Crystal; Symmetry; measured; Theory; Density [g/cm³]; Energy above competing phases [meV/atom]; Cohesive energy [eV/atom]
cubic GeF₂ (germanium(II) fluoride); P2₁3, cubic; "GeF2 (P212121): cohesive energy = 4.19 eV per atom (heats of formation); GeF2 (orthorhombic, P212121): density = 3.64 g/cm³ (298 K)"; r²SCAN+rVV10; 3.70; 178; 3.99